With r²SCAN, we obtain for a v_As^0 center (site 1 of 2) in ordered GaAs0.75Sb0.25 [I-42m, no. 121] (supercell of 32 atoms) a mean outward NN displacement Δr around the defect of -0.210 Å and a largest atomic shift in the host crystal of 0.327 Å.

With GGA-PBEsol, we obtain for NiAl8 [I4/mmm, no. 139] a mean density of states in a window of roughly ±0.4 eV centred on E_F of 0.429 states/eV per atom.

With HSE, we obtain for Zr3Pd5 [P4/mmm, no. 123] a theoretical electronic band gap of 0.0 eV.

Calculations on the (110) surface of TaMoNiAl [F-43m] (8.7 Å film) with HSE yield a theoretical electronic band gap of 0.0 eV.

Calculations on the (110) facet of TaRuAu [I4mm, no. 107] (t_film = 9.3 Å) with GGA-PBEsol yield a work function of 4.9 eV.

Calculations on a thin (110)-oriented layer of Sr2PdAg (~13 Å thick) with GGA-PBEsol (remark: doubtful) yield a mean density of states in a window of roughly ±0.2 eV centred on E_F of 0.529 states/eV per atom.

Calculations on GaBAl6N4As4 [P1] with rMS-RPBEl (remark: doubtful: it includes the strain energy of another functional's geometry) yield a formation energy from the elements of -0.5 eV/atom.

With mBJ, we obtain for Li2LaSbO4 [Imma] an electron effective mass of 0.34 m₀.